According to r2SCAN shifted to the HSE06 gap, Rb2Ca(SeO3)2 [R-3m] has a photon energy at which the direct absorption coefficient reaches 1 μm⁻¹ of 5.95 eV, a calculated E_onset − Eg of 0.07 eV, a photon energy at which the direct absorption coefficient reaches 10 μm⁻¹ of 5.98 eV, an α_dir(589 nm) of 0.00 per μm and a theoretical maximum power conversion efficiency of a 0.5 μm thick solar cell from direct absorption of 0.0 %.
At the r2SCAN+rVV10 shifted to the HSE06 gap level, RbTl₂YCl₆ [R3, no. 146] shows a photon energy at which the direct absorption coefficient reaches 1 μm⁻¹ of 5.43 eV, a calculated E_onset − Eg of 0.15 eV, a photon energy at which the direct absorption coefficient reaches 10 μm⁻¹ of 5.47 eV, an α_dir(589 nm) of 0.00 per μm and a theoretical maximum power conversion efficiency of a 0.5 μm thick solar cell from direct absorption of 0.0 %.
At the r2SCAN+U shifted to the HSE06 gap level, SrCaNiF₆ [P3̄1c, no. 163] shows a photon energy at which the direct absorption coefficient reaches 1 μm⁻¹ of 8.10 eV, a calculated E_onset − Eg of 1.48 eV, a photon energy at which the direct absorption coefficient reaches 10 μm⁻¹ of 8.41 eV, an α_dir(589 nm) of 0.00 per μm and a theoretical maximum power conversion efficiency of a 0.5 μm thick solar cell from direct absorption of 0.0 %.
According to r2SCAN+rVV10 shifted to the HSE06 gap, C₉H₂₀N₄ [Cmc2₁, no. 36] has a photon energy at which the direct absorption coefficient reaches 1 μm⁻¹ of 6.11 eV, a calculated E_onset − Eg of 0.05 eV, a photon energy at which the direct absorption coefficient reaches 10 μm⁻¹ of 6.20 eV, an α_dir(589 nm) of 0.00 per μm and a theoretical maximum power conversion efficiency of a 0.5 μm thick solar cell from direct absorption of 0.0 %.
At the r2SCAN+U shifted to the HSE06 gap level, Y₂MgNiO₆ [P2₁/c, no. 14] shows a photon energy at which the direct absorption coefficient reaches 1 μm⁻¹ of 3.22 eV, a calculated E_onset − Eg of 0.22 eV, a photon energy at which the direct absorption coefficient reaches 10 μm⁻¹ of 3.33 eV, an α_dir(589 nm) of 0.00 per μm and a theoretical maximum power conversion efficiency of a 0.5 μm thick solar cell from direct absorption of 2.5 %.
According to r2SCAN+U shifted to the HSE06 gap, Ca₃Co₂Si₄O₁₄ [C2/c, no. 15] has a photon energy at which the direct absorption coefficient reaches 1 μm⁻¹ of 2.87 eV, a calculated E_onset − Eg of 0.01 eV, a photon energy at which the direct absorption coefficient reaches 10 μm⁻¹ of 3.04 eV, an α_dir(589 nm) of 0.00 per μm and a theoretical maximum power conversion efficiency of a 0.5 μm thick solar cell from direct absorption of 6.0 %.
At the r2SCAN+rVV10 shifted to the HSE06 gap level, Rb₃BeCl₅ [I4/mcm, no. 140] shows a photon energy at which the direct absorption coefficient reaches 1 μm⁻¹ of 6.78 eV, a calculated E_onset − Eg of 0.16 eV, a photon energy at which the direct absorption coefficient reaches 10 μm⁻¹ of 7.87 eV, an α_dir(589 nm) of 0.00 per μm and a theoretical maximum power conversion efficiency of a 0.5 μm thick solar cell from direct absorption of 0.0 %.
According to r2SCAN+U+rVV10 shifted to the HSE06 gap, Tl3Mn2Cl2F5 [I4/mmm] has a photon energy at which the direct absorption coefficient reaches 1 μm⁻¹ of 4.09 eV, a calculated E_onset − Eg of 0.10 eV, a photon energy at which the direct absorption coefficient reaches 10 μm⁻¹ of 4.86 eV, an α_dir(589 nm) of 0.00 per μm and a theoretical maximum power conversion efficiency of a 0.5 μm thick solar cell from direct absorption of 0.0 %.
At the r2SCAN+rVV10 shifted to the HSE06 gap level, C2H6ClCuSe [P21/c] shows a photon energy at which the direct absorption coefficient reaches 1 μm⁻¹ of 4.21 eV, a calculated E_onset − Eg of 0.11 eV, a photon energy at which the direct absorption coefficient reaches 10 μm⁻¹ of 4.65 eV, an α_dir(589 nm) of 0.00 per μm and a theoretical maximum power conversion efficiency of a 0.5 μm thick solar cell from direct absorption of 0.0 %.
At the r2SCAN shifted to the HSE06 gap level, HgNp(PO₄)₂ [C2/m, no. 12] shows a photon energy at which the direct absorption coefficient reaches 1 μm⁻¹ of 4.13 eV, a calculated E_onset − Eg of 0.13 eV, a photon energy at which the direct absorption coefficient reaches 10 μm⁻¹ of 5.92 eV, an α_dir(589 nm) of 0.00 per μm and a theoretical maximum power conversion efficiency of a 0.5 μm thick solar cell from direct absorption of 0.0 %.
At the r2SCAN+U shifted to the HSE06 gap level, ZnVO(SeO₃)₂ [P2₁/c, no. 14] shows a photon energy at which the direct absorption coefficient reaches 1 μm⁻¹ of 4.72 eV, a calculated E_onset − Eg of 1.26 eV, a photon energy at which the direct absorption coefficient reaches 10 μm⁻¹ of 5.30 eV, an α_dir(589 nm) of 0.00 per μm and a theoretical maximum power conversion efficiency of a 0.5 μm thick solar cell from direct absorption of 0.2 %.
At the r2SCAN+rVV10 shifted to the HSE06 gap level, Sr(O₂)Br₂ [C2/m, no. 12] shows a photon energy at which the direct absorption coefficient reaches 1 μm⁻¹ of 4.70 eV, a calculated E_onset − Eg of 0.01 eV, a photon energy at which the direct absorption coefficient reaches 10 μm⁻¹ of 7.60 eV, an α_dir(589 nm) of 0.00 per μm and a theoretical maximum power conversion efficiency of a 0.5 μm thick solar cell from direct absorption of 0.0 %.
According to r2SCAN+U shifted to the HSE06 gap, RbBa₂Mn₂F₁₁ [I4/mmm, no. 139] has a photon energy at which the direct absorption coefficient reaches 1 μm⁻¹ of 3.75 eV, a calculated E_onset − Eg of 0.09 eV, a photon energy at which the direct absorption coefficient reaches 10 μm⁻¹ of 6.64 eV, an α_dir(589 nm) of 0.00 per μm and a theoretical maximum power conversion efficiency of a 0.5 μm thick solar cell from direct absorption of 0.4 %.
At the r2SCAN+U shifted to the HSE06 gap level, Mg₃₀MnCrO₃₂ [P4/mmm, no. 123] shows a photon energy at which the direct absorption coefficient reaches 1 μm⁻¹ of 4.82 eV, a calculated E_onset − Eg of 2.10 eV, a photon energy at which the direct absorption coefficient reaches 10 μm⁻¹ of 7.02 eV, an α_dir(589 nm) of 0.00 per μm and a theoretical maximum power conversion efficiency of a 0.5 μm thick solar cell from direct absorption of 0.2 %.
At the r2SCAN shifted to the HSE06 gap level, SrHf₄(AsO₄)₆ [R3̄, no. 148] shows a photon energy at which the direct absorption coefficient reaches 1 μm⁻¹ of 6.85 eV, a calculated E_onset − Eg of 0.37 eV, a photon energy at which the direct absorption coefficient reaches 10 μm⁻¹ of 7.19 eV, an α_dir(589 nm) of 0.00 per μm and a theoretical maximum power conversion efficiency of a 0.5 μm thick solar cell from direct absorption of 0.0 %.
According to r2SCAN shifted to the HSE06 gap, Ba3WO6 [P-1] has a photon energy at which the direct absorption coefficient reaches 1 μm⁻¹ of 4.63 eV, a calculated E_onset − Eg of 0.35 eV, a photon energy at which the direct absorption coefficient reaches 10 μm⁻¹ of 5.02 eV, an α_dir(589 nm) of 0.00 per μm and a theoretical maximum power conversion efficiency of a 0.5 μm thick solar cell from direct absorption of 0.0 %.
At the r2SCAN shifted to the HSE06 gap level, KAgP2O6 [P21/c] shows a photon energy at which the direct absorption coefficient reaches 1 μm⁻¹ of 5.62 eV, a calculated E_onset − Eg of 0.84 eV, a photon energy at which the direct absorption coefficient reaches 10 μm⁻¹ of 7.96 eV, an α_dir(589 nm) of 0.00 per μm and a theoretical maximum power conversion efficiency of a 0.5 μm thick solar cell from direct absorption of 0.0 %.
According to r2SCAN+rVV10 shifted to the HSE06 gap, C11H13ClN2O5S [P-1] has a photon energy at which the direct absorption coefficient reaches 1 μm⁻¹ of 3.31 eV, a calculated E_onset − Eg of 0.03 eV, a photon energy at which the direct absorption coefficient reaches 10 μm⁻¹ of 4.26 eV, an α_dir(589 nm) of 0.00 per μm and a theoretical maximum power conversion efficiency of a 0.5 μm thick solar cell from direct absorption of 2.1 %.
According to r2SCAN shifted to the HSE06 gap, CaMgHgF₆ [P4₂nm, no. 102] has a photon energy at which the direct absorption coefficient reaches 1 μm⁻¹ of 5.55 eV, a calculated E_onset − Eg of 0.55 eV, a photon energy at which the direct absorption coefficient reaches 10 μm⁻¹ of 6.53 eV, an α_dir(589 nm) of 0.00 per μm and a theoretical maximum power conversion efficiency of a 0.5 μm thick solar cell from direct absorption of 0.0 %.
According to r2SCAN+U+rVV10 shifted to the HSE06 gap, C₆H₁₀BaNiO₁₁ [Cc, no. 9] has a photon energy at which the direct absorption coefficient reaches 1 μm⁻¹ of 6.17 eV, a calculated E_onset − Eg of 0.35 eV, a photon energy at which the direct absorption coefficient reaches 10 μm⁻¹ of 6.77 eV, an α_dir(589 nm) of 0.00 per μm and a theoretical maximum power conversion efficiency of a 0.5 μm thick solar cell from direct absorption of 0.0 %.
According to r2SCAN+U shifted to the HSE06 gap, CH₃CeO₇S [P4₃, no. 78] has a photon energy at which the direct absorption coefficient reaches 1 μm⁻¹ of 5.39 eV, a calculated E_onset − Eg of 0.73 eV, a photon energy at which the direct absorption coefficient reaches 10 μm⁻¹ of 7.23 eV, an α_dir(589 nm) of 0.00 per μm and a theoretical maximum power conversion efficiency of a 0.5 μm thick solar cell from direct absorption of 0.0 %.
According to r2SCAN+rVV10 shifted to the HSE06 gap, C₁₃H₁₂AgN₃S₂ [P1̄, no. 2] has a photon energy at which the direct absorption coefficient reaches 1 μm⁻¹ of 3.64 eV, a calculated E_onset − Eg of 0.17 eV, a photon energy at which the direct absorption coefficient reaches 10 μm⁻¹ of 4.77 eV, an α_dir(589 nm) of 0.00 per μm and a theoretical maximum power conversion efficiency of a 0.5 μm thick solar cell from direct absorption of 0.7 %.
According to r2SCAN+rVV10 shifted to the HSE06 gap, H₅BNCl [Cmc2₁, no. 36] has a photon energy at which the direct absorption coefficient reaches 1 μm⁻¹ of 7.41 eV, a calculated E_onset − Eg of 0.21 eV, a photon energy at which the direct absorption coefficient reaches 10 μm⁻¹ of 8.02 eV, an α_dir(589 nm) of 0.00 per μm and a theoretical maximum power conversion efficiency of a 0.5 μm thick solar cell from direct absorption of 0.0 %.
At the r2SCAN+rVV10 shifted to the HSE06 gap level, C₈H₁₁Cl₂O₂PPd [P1̄, no. 2] shows a photon energy at which the direct absorption coefficient reaches 1 μm⁻¹ of 3.91 eV, a calculated E_onset − Eg of 0.07 eV, a photon energy at which the direct absorption coefficient reaches 10 μm⁻¹ of 4.16 eV, an α_dir(589 nm) of 0.00 per μm and a theoretical maximum power conversion efficiency of a 0.5 μm thick solar cell from direct absorption of 0.1 %.
At the r2SCAN shifted to the HSE06 gap level, TmMo₂O₇F [P2/c, no. 13] (remark: 4f levels left out) shows a photon energy at which the direct absorption coefficient reaches 1 μm⁻¹ of 4.86 eV, a calculated E_onset − Eg of 0.47 eV, a photon energy at which the direct absorption coefficient reaches 10 μm⁻¹ of 4.98 eV, an α_dir(589 nm) of 0.00 per μm and a theoretical maximum power conversion efficiency of a 0.5 μm thick solar cell from direct absorption of 0.0 %.
According to r2SCAN+rVV10 shifted to the HSE06 gap, SeF₄ [P2₁2₁2₁, no. 19] has a photon energy at which the direct absorption coefficient reaches 1 μm⁻¹ of 6.43 eV, a calculated E_onset − Eg of 0.32 eV, a photon energy at which the direct absorption coefficient reaches 10 μm⁻¹ of 6.52 eV, an α_dir(589 nm) of 0.00 per μm and a theoretical maximum power conversion efficiency of a 0.5 μm thick solar cell from direct absorption of 0.0 %.
At the r2SCAN+rVV10 shifted to the HSE06 gap level, C8H9ClN4O [P-1] shows a photon energy at which the direct absorption coefficient reaches 1 μm⁻¹ of 4.42 eV, a calculated E_onset − Eg of 0.08 eV, a photon energy at which the direct absorption coefficient reaches 10 μm⁻¹ of 4.58 eV, an α_dir(589 nm) of 0.00 per μm and a theoretical maximum power conversion efficiency of a 0.5 μm thick solar cell from direct absorption of 0.0 %.
At the r2SCAN+rVV10 shifted to the HSE06 gap level, C₈H₇O₉Tb [P1̄, no. 2] (remark: 4f levels left out) shows a photon energy at which the direct absorption coefficient reaches 1 μm⁻¹ of 6.31 eV, a calculated E_onset − Eg of 0.18 eV, a photon energy at which the direct absorption coefficient reaches 10 μm⁻¹ of 6.86 eV, an α_dir(589 nm) of 0.00 per μm and a theoretical maximum power conversion efficiency of a 0.5 μm thick solar cell from direct absorption of 0.0 %.
At the r2SCAN shifted to the HSE06 gap level, SrV₂O₆ [C2/m, no. 12] shows a photon energy at which the direct absorption coefficient reaches 1 μm⁻¹ of 4.16 eV, a calculated E_onset − Eg of 0.16 eV, a photon energy at which the direct absorption coefficient reaches 10 μm⁻¹ of 4.35 eV, an α_dir(589 nm) of 0.00 per μm and a theoretical maximum power conversion efficiency of a 0.5 μm thick solar cell from direct absorption of 0.0 %.
According to r2SCAN+U shifted to the HSE06 gap, Ca4Zn3FeSi8O24 [P1] has a photon energy at which the direct absorption coefficient reaches 1 μm⁻¹ of 5.94 eV, a calculated E_onset − Eg of 2.45 eV, a photon energy at which the direct absorption coefficient reaches 10 μm⁻¹ of 6.98 eV, an α_dir(589 nm) of 0.00 per μm and a theoretical maximum power conversion efficiency of a 0.5 μm thick solar cell from direct absorption of 0.0 %.
According to r2SCAN shifted to the HSE06 gap, scheelite-type SrMoO₄ has a photon energy at which the direct absorption coefficient reaches 1 μm⁻¹ of 5.49 eV, a calculated E_onset − Eg of 0.25 eV, a photon energy at which the direct absorption coefficient reaches 10 μm⁻¹ of 5.67 eV, an α_dir(589 nm) of 0.00 per μm and a theoretical maximum power conversion efficiency of a 0.5 μm thick solar cell from direct absorption of 0.0 %.
According to r2SCAN+rVV10 shifted to the HSE06 gap, Ca₄S₃Cl₂ [C2/m, no. 12] has a photon energy at which the direct absorption coefficient reaches 1 μm⁻¹ of 4.44 eV, a calculated E_onset − Eg of 0.40 eV, a photon energy at which the direct absorption coefficient reaches 10 μm⁻¹ of 4.77 eV, an α_dir(589 nm) of 0.00 per μm and a theoretical maximum power conversion efficiency of a 0.5 μm thick solar cell from direct absorption of 0.0 %.